First-principles data

r2SCAN run on monoclinic GeNi2Si (No. 11) finished: density of states within about 0.4 eV of the Fermi level = 0.291 states/eV per atom
r2SCAN run on monoclinic AlAs3Ga2InSb (No. 8) finished: volume = 25.6 Å³/atom
r2SCAN run on Al2Ga4P2As3Sb (Cm) finished: volume = 22.9 Å³/atom
HSE06+D3(BJ) run on rhombohedral gallium aluminum arsenide (Ga4AlAs5) (No. 160) finished: computed widest gap near the Fermi level = 1.563 eV, computed gap between filled and empty levels = 1.563 eV; vs experiment: Al0.2Ga0.8As (alloy, F-43m): band gap = 1.76 eV (film, low temperature, -400 mV bias, photocurrent onset)
PBEsol+U run on ScCrFeCoO6 (R3) finished: largest spin moment on one atom = 4.294 μB
PBEsol run on monoclinic C4GeSi2Sn (No. 6), Ge(Sn)^{×} center, periodic cell with 32 atoms finished: mean outward shift of the defect site's first shell of neighbours = -0.121 Å, largest shift of a host atom = 0.126 Å
r2SCAN run on wurtzite magnesium telluride(10-10) slab (No. 186), 16.0 Å thick layer finished: computed band gap = 2.98 eV; vs experiment: bulk MgTe (β, wurtzite, P63mc): band gap = 3.49 eV (direct)
PBE run on Sc3InGa2N6 (R3) finished: bulk modulus = 140 GPa